We ran DFT-HSE06 on As on Si's site next to Sc on Si's site in 4H-SiC (P63mc) (on the hexagonal site of Si and the quasi-cubic site of Si, net spin 1 μB at charge +1 and 0 μB at charge 0) (remark: such values missed their lab check) and found that its luminescence band width at 0 K for capture of an electron by the defect with charge +1 is 0.40 eV.

When a C-for-O substitution in HfO2 (hafnium oxide) (Pca21, No. 29) (4-coordinate O site, mean O–Hf bond length 2.18 Å, spin-only moments 1 μB (charge +3) and 0 μB (charge +2)) is calculated with DFT-r2SCAN (remark: it has rearranged away from the named sites; such values missed their lab check), the luminescence band width at 0 K for capture of an electron by the defect with charge +3 is 0.50 eV and the PL band width W(0 K) for hole capture by the +2 state is 0.51 eV.